1. Ni1 Rh5 in P$\bar{3}$m1: optPBE-vdW average DOS within approximately ±0.2 eV of the Fermi level 1.540 states/eV per atom, spin polarization ratio near the Fermi energy -9.07 %, maximum local spin moment 0.501 μB
2. Ge1 La2 Si1 Zn6 in Amm2: SG4 average DOS within approximately ±0.2 eV of the Fermi level 0.272 states/eV per atom
3. Ca1 P4 Sr1 in C2, at 2 GPa: HSE12 (remark: doubtful: the k-mesh, or the interpolation on it, may be too coarse) average DOS within approximately ±0.2 eV of the Fermi level 0.143 states/eV per atom
4. Br6 Mo1 Rb1 in R$\bar{3}$m: PBEsol+SOC average DOS within approximately ±0.2 eV of the Fermi level 0.675 states/eV per atom, maximum local spin moment 0.872 μB, magnitude of the largest atomic orbital magnetic moment 0.108 μB
5. Bi3 Cs1 Hg4 in P4/mmm: PBEsol (remark: doubtful) average DOS within approximately ±0.2 eV of the Fermi level 0.463 states/eV per atom
6. TaCo in P4/nmm, on the lattice of TaRh: optB88-vdW average DOS within approximately ±0.2 eV of the Fermi level 1.462 states/eV per atom, average Fermi velocity 1.845 10⁵ m/s, spin polarization ratio near the Fermi energy -63.94 %, maximum local spin moment 0.950 μB
7. Pd2CdAuZn in Cmcm: r²SCAN average DOS within approximately ±0.2 eV of the Fermi level 0.268 states/eV per atom
8. LuAlC in Cmcm, on the lattice of YAlC: rMS-RPBEl average DOS within approximately ±0.2 eV of the Fermi level 0.119 states/eV per atom
9. Ni1 Ta3 W2 in P4/mmm, +4.5% shear strain between [001] and [100]: HSE06 average DOS within approximately ±0.2 eV of the Fermi level 0.695 states/eV per atom, E$_{strain}$ 7.370 meV/atom, shear stress component 3.257 GPa
10. RhNi6Cu in P4/mmm: optPBE-vdW average DOS within approximately ±0.2 eV of the Fermi level 1.321 states/eV per atom, spin polarization ratio near the Fermi energy -47.58 %, maximum local spin moment 0.703 μB
11. Co6 Ge1 Ni1 in P$\bar{6}$m2, +0.75% biaxial strain in the (0001) plane: HSE06 average DOS within approximately ±0.2 eV of the Fermi level 0.213 states/eV per atom, spin polarization ratio near the Fermi energy -21.63 %, maximum local spin moment 2.017 μB
12. C2 Co1 Pu1 in Amm2, +2.25% biaxial strain in the (001) plane, other dimensions held: PBEsol average DOS within approximately ±0.2 eV of the Fermi level 1.844 states/eV per atom, average Fermi velocity 0.767 10⁵ m/s, spin polarization ratio near the Fermi energy 88.04 %, maximum local spin moment 4.434 μB, E$_{strain}$ 14.12 meV/atom, average in-plane stress (σ$_{xx}$ + σ$_{yy}$)/2 (tensile > 0) 8.103 GPa
13. Pt1 Te4 Ti1 in P2/m, at 4 GPa: OFR2 average DOS within approximately ±0.2 eV of the Fermi level 0.564 states/eV per atom
14. Ag3 Pd2 Sn1 in C2, at 2.5 GPa: r²SCAN average DOS within approximately ±0.2 eV of the Fermi level 0.318 states/eV per atom
15. Mn1 S4 Ti1 V1 in Cm: N12 average DOS within approximately ±0.2 eV of the Fermi level 0.478 states/eV per atom, spin polarization ratio near the Fermi energy -11.55 %, maximum local spin moment 1.335 μB
16. In1 Nb1 S3 in P2$_{1}$/m: LDA average DOS within approximately ±0.2 eV of the Fermi level 0.216 states/eV per atom
17. Al4 S3 Se2 Te1 in Cm: MVS average DOS within approximately ±0.2 eV of the Fermi level 0.095 states/eV per atom
18. O1 Zr3 in P6$_{3}$22, -0.5% biaxial strain in the (0001) plane: r²SCAN average DOS within approximately ±0.2 eV of the Fermi level 0.632 states/eV per atom, E$_{strain}$ 0.762 meV/atom, average in-plane stress (σ$_{xx}$ + σ$_{yy}$)/2 (tensile > 0) -1.323 GPa
19. Ni3Cd in I4/mmm, on the lattice of Ni3Zn: BEEF-vdW average DOS within approximately ±0.2 eV of the Fermi level 0.947 states/eV per atom, spin polarization ratio near the Fermi energy -50.82 %, maximum local spin moment 0.311 μB
20. Pd5AuIn4 in P4/mmm, +2% biaxial strain in the (100) plane: r²SCAN average DOS within approximately ±0.2 eV of the Fermi level 0.326 states/eV per atom, E$_{strain}$ 3.399 meV/atom, average in-plane stress (σ$_{xx}$ + σ$_{yy}$)/2 (tensile > 0) 1.789 GPa
21. Mo1 Ti7 in P4/mmm: PBEsol average DOS within approximately ±0.2 eV of the Fermi level 1.869 states/eV per atom
22. Bi2 Cd4 O1 in I4/mmm, on the lattice of Ca4Bi2O: vdW-DF-C09 average DOS within approximately ±0.2 eV of the Fermi level 0.416 states/eV per atom
23. Zr2PdNiCu2In2 in P-4m2: r²SCAN average DOS within approximately ±0.2 eV of the Fermi level 0.397 states/eV per atom
24. Co3 Fe1 in Pmmn: PBEsol average DOS within approximately ±0.2 eV of the Fermi level 1.162 states/eV per atom, spin polarization ratio near the Fermi energy -50.57 %, maximum local spin moment 2.452 μB